DFT results

| Crystal | Space group | Method | Remark | Energy of mixing from CdZn2S3 and CdMg2S3 in the Cc structure [meV/atom] |
|---|---|---|---|---|
| Cd<sub>2</sub>Mg<sub>3</sub>ZnS<sub>6</sub> | P1 | HISS | doubtful: it includes the strain energy of another functional's geometry | 3.054 |
| CdMgZnS<sub>3</sub> | Cc | DFT-LDA | doubtful: it includes the strain energy of another functional's geometry | 3.575 |
| Cd2MgZn3S6 | P1 | HISS | doubtful: it includes the strain energy of another functional's geometry | 3.872 |